First-principles data

Within transition-state theory on r²SCAN+rVV10, the reaction O-[C3H9Si]* + AlMe3 → O-AlMe2* + [C3H9Si]Me (AlMe3 = trimethylaluminium) at a full inhibitor layer of (dimethylamino)trimethylsilane (bound by SiMe3(NMe2) + H* → SiC3H9* + C2H7N; 2.7 per nm²), less one molecule per cell, on amorphous Al₂O₃ surface bearing 7.2 OH groups per nm² (1.11 nm² cell, gas at 10 Pa) (remark: not checked against measurements; from a constrained structure, not a true saddle; one patch of a glass that a learned potential made; the slab has a lower form; with estimated vibrations) is found to have a log10 of the prefactor of the reaction from the adsorbed state in s⁻¹ (250 °C) of 13.1 and a log10 of the rate constant of the reaction from the adsorbed state in s⁻¹ (250 °C) of -6.9.

Within transition-state theory on r²SCAN+rVV10, the reaction O-[C8H11O2Si]* + Hf(NMe2)4 → O-Hf(NMe2)3* + [C8H11O2Si]NMe2* (Hf(NMe2)4 = tetrakis(dimethylamido)hafnium) at a full inhibitor layer of trimethoxy(phenyl)silane (bound by SiPh(OMe)3 + H* → SiC8H11O2* + CH4O; 2.5 per nm²), less one molecule per cell, on amorphous HfO₂ surface bearing 6.7 OH groups per nm² (1.19 nm² cell, gas at 10 Pa) (remark: not checked against measurements; an unconfirmed saddle; one patch of a glass that a learned potential made; the reference layer relaxed to a lower form; with estimated vibrations) is found to have a log10 of the prefactor of the reaction from the adsorbed state in s⁻¹ (250 °C) of 10.3 and a log10 of the rate constant of the reaction from the adsorbed state in s⁻¹ (250 °C) of -1.6.

Within transition-state theory on r²SCAN+rVV10, the reaction N-H* + MoCl5 → N-MoCl4* + HCl at a full inhibitor layer of benzenethiol (bound by PhSH + NH2* → C6H5S* + NH3; 3.4 per nm²) on amorphous Si3N4 with 4.3 NH2 and 4.3 NH per nm² (1.16 nm² cell, gas at 10 Pa) (remark: not checked against measurements; its edge-sharing tetrahedra may be unusually reactive; one patch of a glass that a learned potential made; the slab has a lower form; with estimated vibrations) is found to have a log10 of the prefactor of the reaction from the adsorbed state in s⁻¹ (400 °C) of 10.7 and a log10 of the rate constant of the reaction from the adsorbed state in s⁻¹ (400 °C) of -8.9.

Within transition-state theory on r²SCAN+rVV10, the reaction HfCpCl3 → C5H4Cl3Hf* + H* (by C-H scission; HfCpCl3 = trichloro(cyclopentadienyl)hafnium) on clean (111) surface of platinum (1.07 nm² cell, gas at 10 Pa) (remark: this method missed its lab check on sticking probabilities; its electronic state is in doubt; with estimated vibrations) is found to have a log10 of the prefactor of the reaction from the adsorbed state in s⁻¹ (250 °C) of 12.7 and a log10 of the rate constant of the reaction from the adsorbed state in s⁻¹ (250 °C) of 6.4.

The reaction Ru(CO)3(tmm·H)* + H2 → Ru(CO)2(tmm·H)(H2)* + CO on surface product of Ru(tmm)(CO)₃ + O-H* → O-Ru(CO)₃(tmm·H)* on a-TiO₂ with 4.1 OH sites per square nanometer (1.46 nm² cell, gas at 10 Pa) was studied in transition-state theory on r²SCAN+rVV10 (remark: not checked against measurements; a lower path may exist; one patch of a glass that a learned potential made; with estimated vibrations), where its log10 of the prefactor of the reaction from the adsorbed state in s⁻¹ (250 °C) equals 12.1 and its log10 of the rate constant of the reaction from the adsorbed state in s⁻¹ (250 °C) equals -3.1.

Within transition-state theory on r²SCAN+rVV10, the reaction Ru(dmbd)(CO)3 → Ru(dmbd)(CO)2* + CO* (Ru(dmbd)(CO)3 = tricarbonyl(2,3-dimethylbutadiene)ruthenium) at a full inhibitor layer of acetic acid (bound by AcOH → C2H3O2* + ½ H2; 6.7 per nm²), less one molecule per cell, on bare Cu(111) (1.48 nm² cell, gas at 10 Pa) (remark: not checked against measurements; a higher saddle may lie on the way; a surface atom is drawn up, over an unknown barrier; an unconfirmed saddle; with estimated vibrations) is found to have a log10 of the prefactor of the reaction from the adsorbed state in s⁻¹ (250 °C) of 11.1 and a log10 of the rate constant of the reaction from the adsorbed state in s⁻¹ (250 °C) of -13.5.

The reaction Hf(OtBu)4 → Hf(OtBu)3* + OtBu* (Hf(OtBu)4 = tetrakis(tert-butoxo)hafnium) at a full inhibitor layer of (dimethylamino)trimethylsilane (bound by SiMe3(NMe2) → SiC5H14N* + ½ H2; 1.9 per nm²) on clean (0001) surface of ruthenium (1.57 nm² cell, gas at 10 Pa) was studied in transition-state theory on r²SCAN+rVV10 (remark: not checked against measurements; from a constrained structure, not a true saddle; the inhibitors move aside, over an unknown barrier; with estimated vibrations), where its log10 of the prefactor of the reaction from the adsorbed state in s⁻¹ (250 °C) equals 11.8 and its log10 of the rate constant of the reaction from the adsorbed state in s⁻¹ (250 °C) equals -15.3.

Within transition-state theory on r²SCAN+rVV10, the reaction [C6H5N]H* + MoCl5 → [C6H5N]MoCl4* + HCl at a full inhibitor layer of aniline (bound by aniline + OH* → C6H6N* + H2O; 3.6 per nm²) on wurtzite CoO(0001) with 5.7 bridging OH per nm² (a model of cobalt's native oxide) (1.40 nm² cell, gas at 10 Pa) (remark: not checked against measurements; from a constrained structure, not a true saddle; its electronic state is in doubt; the adsorbed precursor is ionized, so this holds only at about one per cell; with estimated vibrations) is found to have a log10 of the prefactor of the reaction from the adsorbed state in s⁻¹ (400 °C) of 12.1 and a log10 of the rate constant of the reaction from the adsorbed state in s⁻¹ (400 °C) of 7.6.

Within transition-state theory on r²SCAN+rVV10, the reaction Hf(NMe2)4 → Hf(NMe2)3* + NMe2* (Hf(NMe2)4 = tetrakis(dimethylamido)hafnium) on clean (110) surface of tungsten (1.13 nm² cell, gas at 10 Pa) (remark: this method missed its lab check on sticking probabilities; a higher saddle may lie on the way; with estimated vibrations) is found to have a log10 of the prefactor of the reaction from the adsorbed state in s⁻¹ (250 °C) of 13.0 and a log10 of the rate constant of the reaction from the adsorbed state in s⁻¹ (250 °C) of 8.6.

The reaction N-H* + Ru(EtCp)(dmpd) → N-Ru(dmpd)* + EtCpH (Ru(EtCp)(dmpd) = (2,4-dimethylpentadienyl)(ethylcyclopentadienyl)ruthenium) on AlN(0001), with NH2 on three in four of the top Al atoms and NH3 on the rest (1.00 nm² cell, gas at 10 Pa) was studied in transition-state theory on r²SCAN+rVV10 (remark: this method missed its lab check on sticking probabilities; crowded by its periodic images; the polar slab has an unscreened field; with estimated vibrations), where its log10 of the prefactor of the reaction from the adsorbed state in s⁻¹ (250 °C) equals 12.7 and its log10 of the rate constant of the reaction from the adsorbed state in s⁻¹ (250 °C) equals -19.7.

Within transition-state theory on r²SCAN+rVV10, the reaction [C2H3O2]* + AlMe3 → Me* + [C2H3O2]AlMe2 (AlMe3 = trimethylaluminium) at a full inhibitor layer of acetic acid (bound by AcOH + OH* → C2H3O2* + H2O; 3.4 per nm²) on amorphous SiO2 with 4.1 OH per nm² (1.45 nm² cell, gas at 10 Pa) (remark: not checked against measurements; from a constrained structure, not a true saddle; one patch of a glass that a learned potential made; the slab has a lower form; with estimated vibrations) is found to have a log10 of the prefactor of the reaction from the adsorbed state in s⁻¹ (250 °C) of 13.1 and a log10 of the rate constant of the reaction from the adsorbed state in s⁻¹ (250 °C) of 1.1.

Within transition-state theory on r²SCAN+rVV10, the reaction MoO2(acac)2 → MoO(acac)2* + O* (MoO2(acac)2 = bis(acetylacetonato)dioxomolybdenum) at a full inhibitor layer of bis(dimethylamino)dimethylsilane (bound by SiMe2(NMe2)2 → SiC6H17N2* + ½ H2; 2.0 per nm²) on bare Mo(110) (1.54 nm² cell, gas at 10 Pa) (remark: not checked against measurements; from a constrained structure, not a true saddle; the adsorbed precursor is ionized, so this holds only at about one per cell; the inhibitors move aside, over an unknown barrier; the rate leaves out the wait in a deeper state, so may be far too fast; the top may be a constrained point on the way into the layer; with estimated vibrations) is found to have a log10 of the prefactor of the reaction from the adsorbed state in s⁻¹ (250 °C) of 12.1 and a log10 of the rate constant of the reaction from the adsorbed state in s⁻¹ (250 °C) of 0.8.